DFT results

## Cs2KHS2O8 (C2/m)
DFT-PBEsol results
electron effective mass: 0.48 m_0